Calculated properties

DFT-PBEsol gives PtPd₂NiSi₄ (Pm) a smallest first-neighbour distance of palladium of 2.404 Å and a longest Pd–neighbour distance in the first coordination sphere of 2.845 Å.
DFT-PBE predicts that PdAu3 (C2/m) has a smallest first-neighbour distance of palladium of 2.859 Å and a longest Pd–neighbour distance in the first coordination sphere of 2.966 Å.
DFT-PBEsol predicts that Fe₉CoPtPd (Pm) has a smallest first-neighbour distance of palladium of 2.469 Å and a longest Pd–neighbour distance in the first coordination sphere of 3.111 Å.
DFT-PBEsol gives Pd₃As₂Se₂ (C2/m) a smallest first-neighbour distance of palladium of 2.466 Å and a longest Pd–neighbour distance in the first coordination sphere of 3.133 Å.